MgPd in P4/mmm | DFT-r2SCAN | unscreened free-electron (Drude) plasma energy 7.56 eV | minimum Drude plasma frequency over polarization directions 6.19 eV | energy of the lowest-lying plasmon 12.29 eV | −Re(ε)/Im(ε) at a wavelength of 633 nm 1.1 | solar absorptance αs (opaque) 25 % | light transmittance τv of a 10 nm layer 42 %
KNaOsO4 in I-4 | DFT-r2SCAN | formation energy per atom -1.5 eV/atom
Mn2Ti3Sb(PO4)6 in R3 | r2SCAN+U | Sb 5p orbital occupancy per atom 1.3 | occupied Sb 5p band centre relative to the VBM -6.39 eV | P 3p orbital occupancy per atom 1.0 | occupied P 3p band centre relative to the VBM -7.27 eV | O 2p orbital occupancy per atom 5.0 | occupied O 2p band centre relative to the VBM -5.06 eV
La6Bi3Sb2Te in C2/m | r2SCAN+rVV10 | g(EF) 0.24 per eV per atom